First-principles data

orthorhombic AgCu$_{2}$O$_{4}$ (Imma, no. 74) | r2SCAN | reflectance at 589 nm 35.80 % | refractive index at 589 nm 2.756 | extinction coefficient at 589 nm 1.751 | refractive index at 193 nm 1.672 | extinction coefficient at 193 nm 1.010